Computed values

formula & system & functional & remark & result \\
\hline
α-cristobalite SiO2(101) with 4.9 single silanols per nm² & adsorbed product of the step O-H* + SiMe3Cl → O-SiMe2Cl* + CH4, coverage 0.61 per nm² & r2SCAN on r2SCAN+rVV10 geometries & the product may have lower forms & E_vac(with adsorbate) − E_vac(without adsorbate) -0.32 eV \\
bare NiAl(110) & O atom (bonded to C; O-C 1.15 Å; one of 2 alike) of intact adsorbed Co(CO)3(NO), coverage 1.08 per nm² & r2SCAN ΔSCF on r2SCAN+rVV10 geometries & not checked against measurements & BE(O 1s) + Φ(adsorbate-free surface) − BE(O 1s, O bonded to C in Co(CO)3(NO) gas) -2.80 eV; initial-state term of ΔEB(O 1s) relative to O attached to C in Co(CO)3(NO) gas, after adding the work function Φ of the adsorbate-free surface -0.14 eV; O 1s final-state shift (screening part only) vs. C-bonded O in Co(CO)3(NO)(g), after adding the adsorbate-free surface work function -2.66 eV \\
germanium-I & magnesium interstitial, charge +2 & DFT-r2SCAN & - & Mg self-force constant (same in all directions) 6.1 eV/Å² \\
2L H-MoTe2 (parallel, AbA BcB → AbA CaC sliding) & at +1% biaxial strain, sites lettered from the bottom, anions in capitals & optB86b-vdW & not checked against measurements; sensitive to the choice of valence shells & interlayer adhesion energy 24.63 meV/Å²; potential energy barrier for sliding one layer over the other 23.38 meV per unit cell; sliding barrier per area ΔE/A 2.138 meV/Å²; critical shear stress for interlayer sliding 529 MPa \\